DFT results

According to MACE-MPA-0 (machine-learned potential), the Mn-Co-Ni compound Mn2CoNi9 (P-3m1) (remark: without LO-TO splitting) has a highest phonon wavenumber at q = 0 (without LO–TO splitting) of 271 cm^-1.

According to DFT (PBEsol), Co3Ag2Cu (C2/m) (on the lattice of Co3Ag2Al) (remark: without LO-TO splitting) has a highest phonon wavenumber at q = 0 (without LO–TO splitting) of 249 cm^-1.

At the DFT (PBEsol) level, magnesium cadmium telluride (MgCd2Te3) (P-3m1) (remark: without LO-TO splitting) shows a highest phonon wavenumber at q = 0 (without LO–TO splitting) of 211 cm^-1.

At the DFT (PBEsol) level, PdNiSi2 (Pmm2) (remark: without LO-TO splitting) shows a highest phonon wavenumber at q = 0 (without LO–TO splitting) of 390 cm^-1.

According to r2SCAN meta-GGA, ordered Na0.5Li0.5AuF4 (C2/m) (+3.6% biaxial strain in the (001) plane) (remark: without LO-TO splitting) has a highest phonon wavenumber at q = 0 (without LO–TO splitting) of 595 cm^-1.

At the DFT (PBEsol) level, ordered Sc0.25Ga0.25Al0.5N (Cmmm) (remark: without LO-TO splitting) shows a highest phonon wavenumber at q = 0 (without LO–TO splitting) of 737 cm^-1.

At the DFT (PBEsol) level, aluminum niobium oxide (AlNbO4) (Pnc2) (+1.6% uniaxial strain along [100]) (remark: without LO-TO splitting) shows a highest phonon wavenumber at q = 0 (without LO–TO splitting) of 859 cm^-1.

According to DFT (PBEsol), cesium barium cadmium selenide (Cs2BaCd2Se4) (C2/m) (+3.6% uniaxial strain along [100]) (remark: without LO-TO splitting) has a highest phonon wavenumber at q = 0 (without LO–TO splitting) of 191 cm^-1.

According to PET-MAD-S 1.6 (machine-learned potential), the Ti-Nb-Al compound TiNbAl (P63/mmc) (remark: without LO-TO splitting) has a highest phonon wavenumber at q = 0 (without LO–TO splitting) of 360 cm^-1.

According to rVV10, ordered BCl0.5Br2.5 (Pm) (remark: without LO-TO splitting) has a highest phonon wavenumber at q = 0 (without LO–TO splitting) of 848 cm^-1.

At the PET-OMAD-S (machine-learned potential) level, cesium zinc bismuth arsenide (CsZn4BiAs2) (P4/mmm) (at 0.5 GPa) (remark: without LO-TO splitting) shows a highest phonon wavenumber at q = 0 (without LO–TO splitting) of 223 cm^-1.

At the HSE06 hybrid DFT level, fluorite-type PtAl2 (Fm-3m) (+2.4% uniaxial strain along [111], other dimensions held) (remark: without LO-TO splitting) shows a highest phonon wavenumber at q = 0 (without LO–TO splitting) of 284 cm^-1.

At the GFN1-xTB (tight binding) level, nickel silicide (NiSi2) (Fm-3m) (+2.25% biaxial strain in the (110) plane, other dimensions held) (remark: without LO-TO splitting) shows a highest phonon wavenumber at q = 0 (without LO–TO splitting) of 164 cm^-1.

At the DFT (PBEsol) level, indium gallium aluminum nitride (In3Ga2Al2N7) (I-4m2) (remark: without LO-TO splitting) shows a highest phonon wavenumber at q = 0 (without LO–TO splitting) of 722 cm^-1.

According to MACE-MPA-0 (machine-learned potential), strontium palladium phosphide (SrPdP) (P-6m2) (remark: without LO-TO splitting) has a highest phonon wavenumber at q = 0 (without LO–TO splitting) of 234 cm^-1.

At the rVV10 level, zirconium titanium tin sulfide (ZrTiSnS6) (P3m1) (+2% uniaxial strain along [11-20]) (remark: without LO-TO splitting) shows a highest phonon wavenumber at q = 0 (without LO–TO splitting) of 343 cm^-1.

At the r2SCAN meta-GGA level, lanthanum bismuth gallium oxide (LaBiGa2O6) (Imm2) (remark: without LO-TO splitting) shows a highest phonon wavenumber at q = 0 (without LO–TO splitting) of 702 cm^-1.

At the r2SCAN meta-GGA level, Y3AgO6 (P2/m) (on the lattice of La3AgO6) (remark: without LO-TO splitting) shows a highest phonon wavenumber at q = 0 (without LO–TO splitting) of 554 cm^-1.

According to r2SCAN meta-GGA, CuBiOTe (P4/nmm) (+1.5% uniaxial strain along [100]) (remark: without LO-TO splitting) has a highest phonon wavenumber at q = 0 (without LO–TO splitting) of 369 cm^-1.

According to DFT (PBEsol), PtPdSi (P4/nmm) (remark: without LO-TO splitting) has a highest phonon wavenumber at q = 0 (without LO–TO splitting) of 470 cm^-1.

According to GFN1-xTB (tight binding), PbSi5C2 (Amm2) (remark: without LO-TO splitting) has a highest phonon wavenumber at q = 0 (without LO–TO splitting) of 683 cm^-1.

According to PET-OMAD-S (machine-learned potential), CdInPS (R3m) (remark: without LO-TO splitting) has a highest phonon wavenumber at q = 0 (without LO–TO splitting) of 312 cm^-1.

At the MACE-MPA-0 (machine-learned potential) level, the Hf-Rh-Zn compound Hf4RhZn (P4/mmm) (+3% biaxial strain in the (001) plane) (remark: without LO-TO splitting) shows a highest phonon wavenumber at q = 0 (without LO–TO splitting) of 151 cm^-1.

At the r2SCAN meta-GGA level, barium gallium tantalum oxide (Ba2GaTaO6) (Fm-3m) (remark: without LO-TO splitting) shows a highest phonon wavenumber at q = 0 (without LO–TO splitting) of 790 cm^-1.

At the GFN1-xTB (tight binding) level, In4As3Bi (Amm2) (remark: without LO-TO splitting) shows a highest phonon wavenumber at q = 0 (without LO–TO splitting) of 208 cm^-1.

At the r2SCAN meta-GGA level, ordered GaP0.6As0.2Sb0.2 (R3m) (remark: without LO-TO splitting) shows a highest phonon wavenumber at q = 0 (without LO–TO splitting) of 373 cm^-1.

At the MACE-MPA-0 (machine-learned potential) level, La3Y3Zn3AlSn2 (Imm2) (remark: without LO-TO splitting) shows a highest phonon wavenumber at q = 0 (without LO–TO splitting) of 203 cm^-1.

According to DFT (PBEsol), beryllium zinc cadmium telluride (BeZn2CdTe4) (P-42m) (remark: without LO-TO splitting) has a highest phonon wavenumber at q = 0 (without LO–TO splitting) of 418 cm^-1.

At the PET-OMat-S (machine-learned potential) level, the Ta-Nb-W-Ag compound TaNbWAg3 (Pm) (remark: without LO-TO splitting) shows a highest phonon wavenumber at q = 0 (without LO–TO splitting) of 193 cm^-1.

At the DFT (PBEsol) level, the Nb-Ni-Co compound NbNiCo4 (F-43m) (on the lattice of NbRhCo4) (remark: without LO-TO splitting) shows a highest phonon wavenumber at q = 0 (without LO–TO splitting) of 386 cm^-1.

According to MACE-MPA-0 (machine-learned potential), the Nb-Mo-Cu-Al compound NbMoCuAl5 (Pmm2) (remark: without LO-TO splitting) has a highest phonon wavenumber at q = 0 (without LO–TO splitting) of 390 cm^-1.

According to PET-MAD-S 1.6 (machine-learned potential), ordered Mg0.25Cd0.75Se0.25Te0.75 (R3m) (remark: without LO-TO splitting) has a highest phonon wavenumber at q = 0 (without LO–TO splitting) of 273 cm^-1.